At the PET-OMat-S (machine-learned potential) level, Hf2SiGeO8 in I-4m2 shows a mixing energy relative to HfSiO<sub>4</sub> and HfGeO<sub>4</sub> in the I41/amd structure of 6.632 meV atom⁻¹.